First-principles data

CoAu2F8 [C2/m] | DFT (r2SCAN) | Curie Weiss temperature -5.4 K